Calculated properties

We ran PET-OMat-S (machine-learned potential) on CaNi2Si2 (I4/mmm) and found that its volume is 15 Å³/atom.